Calculated properties

Formula	Symmetry	Case	experiment	Functional	Remark	Result
NbCuCo2	P4/mmm	-	-	SevenNet-0 (machine-learned potential)	doubtful: it relaxed to a cell whose proportions differ from the given one's by over 8%; without LO-TO splitting	ω_max(Γ) 217 cm^-1
monoclinic TiHfN2O	Cm	applied [100]–[010] shear of +2.25%	-	PBEsol	doubtful: the cells may differ in a second way, such as a distortion that only some of them made, so their differences needn't come from the stated change	average electron effective mass 1.94 m_e
tetragonal BaK3Se2Cl	P4/mmm	-	-	PET-OMat-S (machine-learned potential)	without LO-TO splitting	ω_max(Γ) 145 cm^-1
tetragonal ZrFe2SrO6	P4/mmm	external pressure of 16 GPa	-	r2SCAN	-	average DOS within approximately ±0.2 eV of the Fermi level 0.341 states/eV per atom; spin polarisation in the vicinity of the Fermi level -81.90 %; largest on-site spin moment 0.935 Bohr magnetons
ZnSiN2	P3m1	-	-	PBE+D3	-	hole effective mass (harmonic mean over directions) 0.614 m_e
trigonal ZnCdO2	P3m1	+1.5% equibiaxial strain in (0001), other strain components zero	-	HSEsol	-	calculated bandgap 1.32 eV
Ru4CoNiAl6	Cmmm	+2% biaxial strain in the (001) plane	-	LDA	doubtful	average DOS within approximately ±0.4 eV of the Fermi level 0.550 states/eV per atom; largest on-site spin moment 0.001 Bohr magnetons
YNbO4	P-4m2	-	-	r2SCAN	doubtful: it includes the strain energy of another functional's geometry	E_form -3.27 eV per atom
tetragonal NiZr2	I4/mcm	external pressure of 4 GPa	-	PBEsol	-	dilatation ΔV/V -2.893 %
antimony telluride	-	2D sheet, +0.5% equibiaxial in-plane strain	-	LDA	-	lowest zone-centre optic mode frequency (negative when imaginary) 48.84 cm^-1
BiSe	P63/mmc	-	BiSe (P-3m1): formation enthalpy -48.1 kJ/mol (298.15 K, direct synthesis calorimetry)	r2SCAN	doubtful: it includes the strain energy of another functional's geometry	E_form -0.10 eV per atom
SnSiO4	Imm2	-	-	PBEsol	-	average electron effective mass 0.71 m_e
Ga5InTe6	-	2D sheet, -2.4% equibiaxial in-plane strain	-	r2SCAN	-	average electron effective mass 0.40 m_e
GaSbSeTe2	-	2D sheet	-	rSCAN	-	calculated bandgap 0.25 eV
tetragonal NiNa5SO2	P4/mmm	(100)-plane biaxial strain: -1%	-	PBE	-	average DOS within approximately ±0.2 eV of the Fermi level 0.612 states/eV per atom; spin polarisation in the vicinity of the Fermi level -100 %; largest on-site spin moment 0.753 Bohr magnetons
Bi2Te2Se	-	sheet, +0.8% biaxial strain in its plane	-	r²SCAN+D3(BJ)	-	average electron effective mass 0.11 m_e